GaZr4C2S4 (P2/m)
functional: DFT-r2SCAN
density ρ: 5.18 g cm⁻³
cohesive energy per atom: 6.11 eV atom⁻¹
total density of states (TDOS) at E_F: 0.198 per eV per atom

Ba3Sc4O9 (R-3m)
functional: r2SCAN+rVV10
density ρ: 5.36 g cm⁻³
formation energy with respect to competing phases: -20 meV atom⁻¹
cohesive energy per atom: 6.67 eV atom⁻¹